Calculations on a Zn atom (bonded to 4 O; 3.31 Å from the defect) at an O vacancy holding two H (charge +2; as one H on metal and a hydroxyl; the missing O was bonded to 4 Zn; nearest metals Zn at 1.9 Å, Zn at 1.9 Å, Zn at 2.0 Å, Zn at 2.0 Å and Ga at 3.6 Å) in amorphous In-Ga-Zn oxide (In:Ga:Zn = 5:1:6) with r2SCAN (remark: not checked against measurements; a learned potential made the glass; without the cell's charged background, about 0.2 eV higher per unit of positive charge; with the core hole its sign may differ) yield a Zn 1s BE shift (initial state only) vs. mean Zn BE of the defect-free film of 0.22 eV and an initial-state Zn 1s core-level binding energy shift relative to the same atom in the defect-free structure of 0.03 eV. Calculations on adsorbed Co(acac)2 on CoAl(110) (Al/Co termination) (acac: acetylacetonate) with r2SCAN+rVV10//rev-vdW-DF2 (remark: the same calculation in rev-vdW-DF2 missed its lab check; the energy of spin polarization is rev-vdW-DF2's; the program warned about an electronic state; may be bound too weakly, as this method favours another spin; the slab's lower magnetic state isn't used) yield a ΔE_ads (negative for stable adsorption) of -3.38 eV. Calculations on a Si atom (bonded to 4 O at 1.58 to 1.76 Å; 2.3 Å from the defect's centre; 2.9 Å into the amorphous SiO2 from the interface) at an O vacancy (charge +2; 2.7 Å into the amorphous SiO2 from the interface) in a stack of SiO2 (amorphous) on MoS2 (monolayer) with HSE06 ΔSCF on HSE06+D3(BJ) geometries (remark: atoms' shifts narrowly missed their lab check; one small model of the interface; atoms move off their sites; not converged with the cell's size; the frozen core made Si's shifts 12% too large in test molecules) yield a Si 2p core-level shift (CLS) referenced to the same atom in the defect-free cell of 1.61 eV. With HSE06 on r2SCAN geometries, we obtain for a Zn atom (bonded to 4 O; to 5 O without the defect; 3.66 Å from the defect) at an O vacancy (charge 0; the missing O was bonded to 3 Ga; nearest metals Ga at 1.6 Å, Ga at 1.6 Å, Ga at 2.9 Å, Zn at 3.7 Å and Ga at 3.7 Å) in amorphous Ga-Zn oxide (Ga:Zn = 5:1) (remark: such values missed their lab check; a learned potential made the glass; the sign means little, as η is near 1) a ⁶⁷Zn quadrupolar coupling constant C_Q of -21.2 MHz. Calculations on a bilayer of GaSe-type Ga2SSe (Se-Ga-Ga-S from the bottom) on SnS2 in AbC BccB stacking (sites lettered from the bottom, anions in capitals, strained to a common lattice) with rev-vdW-DF2 (remark: not checked against measurements) yield a dipole potential step (upper vacuum relative to lower vacuum) of -132.2 mV, a rigid-layer shear (C) mode frequency of 16.3 cm⁻¹ and a rigid-layer LBM frequency of 30.6 cm⁻¹. Calculations on a surface Al atom (bonded to 3 N, and to O of the adsorbate; 1.9 Å below the adsorbate-free surface's top heavy atom; one of 2 alike) beside intact adsorbed acetic acid on AlN(0001), with three F for every four top Al atoms (coverage 1.00 per nm²) with HSE06 ΔSCF on r2SCAN+rVV10 geometries (remark: its lab check passed, but had no case like this; the slab has an unscreened polarization field; the slab's own field lowers the top's lines by roughly 0.55 eV against the substrate's; a bond of the surface opens) yield a XPS chemical shift of Al 2p3/2 from the substrate component of 0.45 eV. With HISS, we obtain for Mn on Ti's site in rutile TiO2 (P42/mnm) (net spin 4 μB at charge -1 and 5 μB at charge -2) (remark: depends on the cell's size; this method missed its lab check) a charge-state transition level (1-/2-) referenced to the VBM of 2.75 eV and a charge-state transition level (1-/2-) under the CBM of 1.40 eV. Calculations on PF3 adsorbed on Si-terminated IrSi(011) (axes b < a < c) precovered with 16.5 Si per nm² (1.57 nm² cell) with r2SCAN+rVV10//rev-vdW-DF2 (remark: the same calculation in rev-vdW-DF2 missed its lab check on clean surfaces; it binds differently on the clean surface) yield an adsorption energy relative to that on the clean surface (positive = destabilized) of 1.33 eV. With RPBE on rescaled r2SCAN geometries, we obtain for one additional F atom incorporated in an amorphous W64B20N16 matrix (in one cell, at the highest saddle of the easiest endless path, with nearby atoms B 1.95, W 2.01, W 2.10 Å away, without zero-point energy) (remark: not checked against measurements; one hop may have a higher saddle; for H in metallic glasses such barriers are mostly above the measured ones; a learned potential made the glass) a per-atom permeation barrier relative to gaseous F2 of 0.97 eV. Calculations on the elementary step CH3CH2I* → CH3CHI* + H* on CH2CHCHCH2-covered Mo(110) with 1.8 preadsorbed CH2CHCHCH2 per nm² (1.12 nm² cell) with rev-vdW-DF2 (remark: this method missed its lab check on clean surfaces' barriers; the layer has a lower arrangement that the search missed; the clean surface's value is doubtful; only an estimate, as no saddle converged; a reactant or product has no intact minimum; further bonds break past the saddle) yield a coverage-induced shift of the transition-state energy from its clean-surface value, both relative to the gas phase of 0.03 eV. Calculations on an adlayer of NH3 on Ir(100) (1.19 nm² cell) with rev-vdW-DF2 yield a work function at an adsorbate density of 6.7 nm⁻² of 2.30 eV and a q_Bader per adsorbate (average, 6.7 nm⁻²) of 0.04 e. With optB88-vdW//rev-vdW-DF2, we obtain for the reaction CH3CH2CH2* → CH3CHCH2* + H* on Mo/Si-terminated tetragonal MoSi2(110) (remark: not checked against measurements) an energy of reaction with all species adsorbed separately of 0.09 eV.